Computed values

rhombohedral BaTiO3, Ba-site In
functional: DD-RSH-CAM
remark: this method missed its lab check
maximum stable charge state, q_max: 1 e
lowest charge state that is stable: -1 e